Computed values

wurtzite aluminium nitride (P6₃mc, No. 186), Siᵢ migration, path: the lowest for long-range travel within one plane, charge 0 / HSE (remark: a rival form or path lies close; not checked against measurements) / migration volume (positive if pressure raises the barrier): -1.8 Å³ / dE_m/dε for in-plane biaxial strain, (001) plane (ε > 0 in tension): 102 meV/% / minimum strain derivative of the migration barrier over orientations, uniaxial stress along [100] (tensile strain positive): -47 meV/% / largest (most positive) strain coefficient of the migration energy among orientations, under uniaxial tension along [100]: 139 meV/%
gas-phase dissociative ionization e⁻ + AlMe2(CH2Ph) → AlMe2 + CH2Ph⁺ + 2 e⁻ / B2GP-PLYP-D3(BJ)//ωB97X-D3(BJ) (remark: not checked against measurements) / thermochemical onset at 0 K: 10.15 eV
wurtzite beryllium monoxide, magnesium substituting for beryllium (MgBe), charge state -2 / r2SCAN + T-matrix (remark: not checked against measurements; the defect's scattering is probably a little low; a weak resonance can come from the cell's size) / phonon frequency at the scattering resonance: 3.4 THz
formation of the SbO⁺/OH⁻ ion pair in electron collisions with free SbO(OH) molecules / r2SCAN-D4//ωB97X-D3(BJ) (remark: not checked against measurements) / thermochemical onset at 0 K: 10.23 eV
SO2 adsorbed on α-cristobalite SiO2(101) with 2.4 OSiMe3 and 2.4 OH per nm², coverage 0.61 per nm², intact / HSE06-D3//r2SCAN+rVV10 (remark: not checked against measurements; distant slab atoms move, so it may depend on the cell's size; one of several forms of this termination; at best metastable, as a reacted form is lower in r2SCAN+rVV10) / energy of adsorption, negative when adsorption is favorable: -0.56 eV
Sn-doped Si₃Ge (P-4m2, 0.694% of Si sites substituted, 2.5×10²⁰ cm⁻³), ordered alloy, periodic array of neutral dopants, site beside 2 Si and 2 Ge, at the undoped r2SCAN lattice, site symmetry mm2, no spin-orbit coupling / TASK on r2SCAN geometries (remark: the same calculation in HSE06 missed its lab check; another form is close in energy, and other methods may prefer it) / calculated bandgap shift upon doping, measured between the host-like band edges: -0.012 eV
gaseous RuBr(CO)3, name: bromotricarbonylruthenium / ωB97X-D3(BJ) / min. Hirshfeld spin on one CO ligand: 0.00 / highest Hirshfeld spin density on any one CO ligand: 0.01
pristine NiAl(110), reaction H2 → H* + H*, 0.92 nm² slab cell, gas phase at 10 Pa / transition-state theory on rev-vdW-DF2//r2SCAN+rVV10 (remark: r2SCAN+rVV10 missed its lab check on barriers) / Arrhenius activation energy for reaction from the adsorbed state (250 °C): 0.06 eV / log10(k/s⁻¹) from the adsorbed state at 250 °C: 12.3 / log10 of the backward rate constant (s⁻¹) at 250 °C: 6.2 / log10 of the fraction of impinging molecules that react at 250 °C: -3.7